Simulation summary

When In replacing Mg (next to 10 Mg and 2 Sb) in CuMg6Sb in Amm2 (8.33% In doping) is calculated with r²SCAN+rVV10, the density of states within about 0.4 eV of the Fermi level is 0.308 states/eV per atom. We ran HSE on a sheet of WS2 and found that its ionization energy is 6.11 eV. We ran AM05 on Ni2Pt4Si3 in Amm2 and found that its calculated band gap is 0.00 eV. When a (001) film of AuCu5 (about 13 Å thick ({111} on the underlying cubic axes), with Ni for the outermost Cu) is calculated with GGA-PBE, the work function is 5.04 eV. We ran GGA-PBE on a NiRe3(0001) slab in P6_3/mmc (8.7 Å thick film) and found that its surface energy is 2.78 J/m2. When a neutral interstitial H atom in face-centered cubic palladium (27-atom supercell) is calculated with GGA-PBEsol (remark: doubtful: the average over energy may be far from the value at the Fermi level itself, and can even change the other way), the density of states within about 0.4 eV of the Fermi level is 1.480 states/eV per atom. We ran GGA-PBEsol on the (1 1 0) surface plane of vacancy-ordered double perovskite cesium hexabromoplatinate(IV) in Fm-3m (15.0 Å thick film) and found that its ionization energy is 6.35 eV. We ran GGA-PBEsol on an ordered Sn0.5Ge0.5O2(0 1 0) slab in P2_1/c (9.4 Å thick film) (remark: doubtful: it includes the strain energy of another functional's geometry) and found that its surface energy is 1.15 J/m2.